Calculated properties

unpassivated InAs(110) surface, reaction TiCl4 → TiCl3* + Cl* (dissociative adsorption), 1.57 nm² surface cell | HSE06-D3(BJ)//r2SCAN+rVV10 (remark: r2SCAN+rVV10 missed its lab check on barriers) | surface reaction barrier from the adsorbed reactant, E_act: 0.19 eV | TS energy vs. separated reactants: -1.12 eV | Ea,rev: 0.29 eV | overall activation energy, largest rise from any state to a later one: 0.19 eV